{"formula": "SiH3(NiPr2) adsorbed on Si(100)-(2×1), with one NH2 and one H on each dimer, and every NH2 on the same side of the row", "case": "coverage 0.85 per nm², intact", "xc": "r2SCAN+rVV10", "surface preparation energy (distortion to the adsorption geometry) [eV]": 0.02, "adsorbate distortion energy [eV]": 0.03, "interaction energy of adsorbate and substrate frozen in their adsorbed geometries [eV]": -0.54, "dispersion component of the adsorption energy from the nonlocal correlation functional [eV]": -0.39}
{"formula": "H2O2 adsorbed on the α-cristobalite SiO2 (101) surface (4.9 single silanols nm⁻²)", "case": "intact molecule, surface coverage 0.61 nm^-2", "xc": "r2SCAN+rVV10", "surface preparation energy (distortion to the adsorption geometry) [eV]": 0.22, "adsorbate distortion energy [eV]": 0.02, "interaction energy of adsorbate and substrate frozen in their adsorbed geometries [eV]": -0.99, "dispersion component of the adsorption energy from the nonlocal correlation functional [eV]": -0.10, "change in vibrational zero-point energy (ZPE) due to adsorption [eV]": 0.08, "maximum harmonic frequency of the adsorbate [cm⁻¹]": 3751}
{"formula": "TiF4 adsorbed on hydroxylated monoclinic HfO2(-111), with 2.3 terminal OH and 2.3 bridging OH per nm²", "case": "coverage 0.76 per nm², intact", "xc": "r2SCAN+rVV10", "remark": "distant slab atoms move, so it may depend on the cell's size", "surface preparation energy (distortion to the adsorption geometry) [eV]": 1.55, "adsorbate distortion energy [eV]": 2.07, "interaction energy of adsorbate and substrate frozen in their adsorbed geometries [eV]": -6.64, "dispersion component of the adsorption energy from the nonlocal correlation functional [eV]": -0.38, "change in vibrational zero-point energy (ZPE) due to adsorption [eV]": 0.05, "maximum harmonic frequency of the adsorbate [cm⁻¹]": 707}
{"formula": "hexafluorobutadiene adsorbed on hydroxylated anatase TiO2(001), with 4.7 terminal OH per nm²", "case": "intact molecule, surface coverage 0.78 nm^-2", "xc": "r2SCAN+rVV10", "remark": "the real surface's reconstruction is left out", "surface preparation energy (distortion to the adsorption geometry) [eV]": 0.02, "adsorbate distortion energy [eV]": 0.01, "interaction energy of adsorbate and substrate frozen in their adsorbed geometries [eV]": -0.61, "dispersion component of the adsorption energy from the nonlocal correlation functional [eV]": -0.35}